DFT results

[HSE06] PbFCl-type NdSF: largest spin moment on one atom = 2.839 μB
[HSE06] Mo₂MnMgO₈ in P2, m/n superlattice, m = 1, n = 1: largest spin moment on one atom = 4.488 μB
[PBEsol] gadolinium indate in P3̄m1, m/n superlattice, m = 2, n = 2: largest spin moment on one atom = 6.771 μB
[PBEsol] rubidium tetrachloromanganate(II) in I4/mmm (remark: not the ground state): largest spin moment on one atom = 4.424 μB, magnetocrystalline anisotropy (positive for an easy axis) = -0.004 meV/atom, magnetocrystalline anisotropy per volume (positive for an easy axis) = -0.024 MJ/m³, orbital moment of the most magnetic element = 0.002 μB; vs measured: ordered moment 4.4 μB (tetragonal, for Mn, 4.2 K)
[PBEsol] SnVO₄ in Cmmm, m/n superlattice, m = 1, n = 1: largest spin moment on one atom = 0.853 μB
[PBEsol] Co₄Fe in I4/m: largest spin moment on one atom = 2.478 μB
[HSE06] FeAgCl₃I in P1: largest spin moment on one atom = 3.967 μB
[r2SCAN] CdMnSe₂ in P6̄m2, m/n superlattice, m = 2, n = 2 (remark: not the ground state): largest spin moment on one atom = 4.363 μB
[TASK] Bi₂EuSrBa in P2/m, m/n superlattice, m = 1, n = 1: largest spin moment on one atom = 6.665 μB
[HISS] RhNiCs₂S₄ in P2/c, m/n superlattice, m = 2, n = 2: largest spin moment on one atom = 1.360 μB
[PBEsol+SOC] CsGdS2 in R-3m: largest spin moment on one atom = 6.734 μB, largest orbital moment on one atom, in size = 0.032 μB
[PBEsol+SOC] U₂SOTe₂ in P2₁/m, m/n superlattice, m = 2, n = 2: largest spin moment on one atom = 1.730 μB, largest orbital moment on one atom, in size = 2.359 μB